First-principles data

## ordered EuAg3Al0.5Ga1.5 [No. 187]
PBEsol results
ρ: 8.387 g/cm³
mean nearest-neighbour distance: 2.771 Å
a-axis length: 5.655 Å
unit-cell parameter c: 8.487 Å
⟨d⟩ from the Eu site to its 18 NNs: 3.445 Å

## Nb3TiB4 [No. 8]
PBEsol results
heat of formation: -0.87 eV per atom

## MoPd2 [Cmcm]
r2SCAN results
volume: 14.8 Å³ per atom

## In3Al2P5 [I-4m2], -2% biaxial strain in the (001) plane
PET-OMat-S (machine-learned potential) results
volume: 23.5 Å³ per atom

## ordered Ga0.5Al0.5N [No. 166], [11-20] axis strained uniaxially by +0.8%
r2SCAN results
ΔE vs. the undeformed cell: 0.809 meV atom⁻¹
uniaxial stress (tension positive): 3.764 GPa

## calcium orthostannate [No. 55]
DD-r2SCANH results
calculated min. direct gap: 5.844 eV
lab value: band gap 5.05 eV

## AlCuIrNb [No. 216]
HSE06 results
calculated bandgap: 0.57 eV

## ordered PbSnSe0.5S0.5Te [No. 10]
SCAN results
heat of formation: -0.38 eV per atom